DFT results

At the DFT (r2SCAN) level, Au2CuSn3 in R-3c (pressurized to 4.5 GPa) shows a volume of 20.7 Å³ per atom.